| Crystal | Case | Theory | Remark | Binding energy of the Cl 2p3/2 photoemission line (zero at the Fermi level, calibrated using one measured line) [eV] |
|---|---|---|---|---|
| bare (110)-oriented molybdenum surface | Cl atom (bonded to Si) of intact adsorbed Si(nPr)Cl3, at a coverage of 0.89/nm² | RPBE ΔSCF on r2SCAN+rVV10 geometries | its lab check passed, but had no case like this; at best metastable, as a reacted form is lower; the hole is probably overscreened in this small cell; a charge-transfer final state, so the main line may lie higher | 200.71 |
| bare NiSi(010), in the setting Pnma, whose b is the shortest axis | Cl atom (bonded to Si) of intact adsorbed SiCl4, coverage 0.89 per nm² | PBEsol ΔSCF on r2SCAN+rVV10 geometries | its lab check passed, but had no case like this; the thin slab distorts; the surface is metastable, as it has a lower form; at best metastable, as a reacted form is lower; a charge-transfer final state, so the main line may lie higher | 199.50 |
| bare W(110) | Cl atom (in Cl3W; bonded to W) of reacted WCl5 (split into Cl3W (on W) and 2 × Cl (on W)), coverage 0.88 per nm² | PBEsol ΔSCF on r2SCAN+rVV10 geometries | its lab check passed, but had no case like this; other products may be lower | 197.92 |
| bare Co(0001) | Cl atom (bonded to Hf, and to 2 Co of the surface; one of 2 alike) of intact adsorbed HfCl4, coverage 1.19 per nm² | RPBE ΔSCF on r2SCAN+rVV10 geometries | its lab check passed, but had no case like this | 198.92 |